Simulation summary

tetragonal AlPd₅I₂ (space group I4/mmm), two-dimensional structure, 2 layers / PBE+D3(BJ) / work function 4.4 eV
Sc3AlN4 (space group C2/m), (010) surface, 6.2 Å film / r²SCAN / distance between the film's outermost nuclei 4.673 Å / shortest distance between two atoms 1.863 Å